First-principles data

## CaMgSi2N4 (I-4)
DFT (PBEsol) results
min. optical phonon freq. at Γ (imag. as negative): 195.7 1/cm
average high-frequency dielectric constant: 4.907
orientationally averaged refractive index in the long-wavelength limit: 2.215
birefringence n∥ − n⊥ relative to the optic axis: 0.027